First-principles data

At the vdW-DF-cx level, CsMg4PAs2 (P4/mmm) shows a softest optical mode frequency at q = 0 (negative if unstable) of 51.79 cm^-1. According to rVV10, monoclinic NO2 (P21/c) has a softest optical mode frequency at q = 0 (negative if unstable) of 44.69 cm^-1. According to PBEsol, TiWRu2 (Cmcm) has a softest optical mode frequency at q = 0 (negative if unstable) of 95.23 cm^-1. At the HSE06 level, Cs2SnCl2I2 (I4/mmm) shows a softest optical mode frequency at q = 0 (negative if unstable) of -78.54 cm^-1. According to r2SCAN, Ca2Rh3Li (R-3m) has a softest optical mode frequency at q = 0 (negative if unstable) of 99.93 cm^-1. According to HSE06, YNiGe2 (R-3m) has a softest optical mode frequency at q = 0 (negative if unstable) of 141.4 cm^-1. At the PBEsol level, Ti6AuPd (Pm-3) shows a softest optical mode frequency at q = 0 (negative if unstable) of 121.5 cm^-1, a λ of 0.389 and an electron mean free path at 300 K of 3.059 nm. At the SevenNet-l3i5 (machine-learned potential) level, CrRu3 (Pm-3m) shows a softest optical mode frequency at q = 0 (negative if unstable) of 71.43 cm^-1. According to HSE06, LuSbO4 (I41/a) (on the lattice of LaSbO4) has a softest optical mode frequency at q = 0 (negative if unstable) of 54.00 cm^-1. According to HSE06+D3(BJ), Cu2SnCl6 (R3) (-3% biaxial strain in the (0001) plane) has a softest optical mode frequency at q = 0 (negative if unstable) of 59.46 cm^-1. According to SevenNet-l3i5 (machine-learned potential), PdTe2 (P-3m1) (+2% uniaxial strain along [11-20], other dimensions held) has a softest optical mode frequency at q = 0 (negative if unstable) of 70.06 cm^-1. At the r2SCAN level, Sb2CrO2Se3 (I4/mmm) shows a softest optical mode frequency at q = 0 (negative if unstable) of -41.55 cm^-1. According to PBEsol, NbMoN2 (Pnnm) has a softest optical mode frequency at q = 0 (negative if unstable) of 141.7 cm^-1, a λ of 0.936 and an electron mean free path at 300 K of 3.436 nm. According to r2SCAN, YGaO3 (R-3c) has a softest optical mode frequency at q = 0 (negative if unstable) of -101.0 cm^-1, a relative permittivity ε_r (electronic contribution, averaged over directions) of 4.257, a directionally averaged long-wavelength refractive index of 2.063 and a birefringence Δn (n_e − n_o) of -0.079. According to PBEsol, MgGaTlSe2Te2 (C2) has a softest optical mode frequency at q = 0 (negative if unstable) of 47.37 cm^-1. According to r2SCAN, Ca2H2O2ClBr (P3m1) has a softest optical mode frequency at q = 0 (negative if unstable) of 61.52 cm^-1.